First-principles data

- In4GaP2As3 [C2], (100) surface, 4.7 Å film: r2SCAN surface energy γ 1.01 J/m²
- TiNb<sub>2</sub>Ru<sub>6</sub>Al<sub>3</sub> intermetallic [#71], (001) face, 12.9 Å slab: MACE-MPA-0 (machine-learned potential) surface energy γ 2.35 J/m²
- Ta2Mo3 [P4/mmm], (110) surface, 4.5 Å film: r2SCAN surface energy γ 2.99 J/m²
- (100)-oriented ordered Cd<sub>0.2</sub>Zn<sub>0.8</sub>Se<sub>0.8</sub>Te<sub>0.2</sub> surface [#44], 8.2 Å slab: MACE-MPA-0+D3(BJ) (machine-learned potential) surface energy γ 0.46 J/m²
- cadmium oxide (CdO) [#194], (0001) face, 11.8 Å slab: r²SCAN+rVV10 surface energy γ 0.79 J/m²; vs lab value: CdO (Fm-3m): mean surface energy 0.5 J/m² (rough surface enthalpy from heat of dissolution of powder, heat of solution calorimetry)
- cesium palladium hydride (Cs<sub>2</sub>PdH<sub>2</sub>) [#58], (001) face, 10.8 Å slab: LDA (remark: doubtful: it includes the strain energy of another functional's geometry) surface energy γ 0.23 J/m²
- PtNi<sub>3</sub> intermetallic [#166], (11-20) face, 3.9 Å slab: BEEF-vdW (remark: doubtful: it includes the strain energy of another functional's geometry) surface energy γ 1.94 J/m²
- (100)-oriented BaSr<sub>2</sub>CaSb<sub>2</sub>O surface [#107], 9.9 Å slab: LDA (remark: doubtful: it includes the strain energy of another functional's geometry) surface energy γ 0.76 J/m²
- titanium vanadium carbide (Ti<sub>2</sub>V<sub>3</sub>C<sub>4</sub>) [#12], (001) face, 6.3 Å slab: PBEsol surface energy γ 2.48 J/m²
- calcium magnesium tungsten nitride (Ca<sub>2</sub>MgWN<sub>4</sub>) [#31], (110) face, 9.5 Å slab: PET-MAD-S 1.6 (machine-learned potential) surface energy γ 0.86 J/m²
- Ta4C2N [R-3m], (11-20) surface, 6.2 Å film: LDA (remark: doubtful: it includes the strain energy of another functional's geometry) surface energy γ 3.73 J/m²
- SrCuBi intermetallic [#187], (11-20) face, 9.1 Å slab: HSE06 (remark: doubtful: it includes the strain energy of another functional's geometry) surface energy γ 0.68 J/m²
- (100)-oriented Cd<sub>2</sub>HgSSe<sub>2</sub> surface [#36], 12.8 Å slab: HSE06 surface energy γ 0.27 J/m²
- Mg<sub>2</sub>GaAl<sub>2</sub> intermetallic [#10], (001) face, 13.8 Å slab: HSE06 (remark: doubtful: it includes the strain energy of another functional's geometry) surface energy γ 0.94 J/m²
- MgLaNi2Si2 [P-3m1], (11-20) surface, 4.1 Å film: PBEsol surface energy γ 1.40 J/m²
- CoPt<sub>2</sub>Ni<sub>4</sub> intermetallic [#160], (11-20) face, 5.2 Å slab: SevenNet-l3i5 (machine-learned potential) surface energy γ 2.09 J/m²
- nickel copper selenide (Ni<sub>4</sub>CuSe<sub>8</sub>) [#216], (001) face, 14.8 Å slab: LDA (remark: doubtful: it includes the strain energy of another functional's geometry) surface energy γ 0.55 J/m²
- Mg4In2N [I41/amd], (110) surface, 4.6 Å film: HSE06 (remark: doubtful: it includes the strain energy of another functional's geometry) surface energy γ 0.94 J/m²
- Y3PtAl3Si2 [P-62m], (10-10) surface, 17.8 Å film: PBEsol surface energy γ 1.33 J/m²
- Hf2NiCu3Al2 [P3m1], (11-20) surface, 4.1 Å film: r2SCAN surface energy γ 1.99 J/m²
- CoPtNi<sub>3</sub> intermetallic [#160], (11-20) face, 6.4 Å slab: HSE06 (remark: doubtful: it includes the strain energy of another functional's geometry) surface energy γ 1.69 J/m²
- rubidium calcium fluoride (RbCaF<sub>3</sub>) [#127], (101) face, 14.5 Å slab: PET-MAD-S 1.6 (machine-learned potential) surface energy γ 0.74 J/m²
- Ru<sub>4</sub>RhAl<sub>5</sub> intermetallic [#83], (101) face, 10.8 Å slab: SevenNet-l3i5 (machine-learned potential) surface energy γ 2.52 J/m²
- (11-20)-oriented TlGeSbBr<sub>6</sub> surface [#149], 14.3 Å slab: PET-OMat-S (machine-learned potential) surface energy γ 0.09 J/m²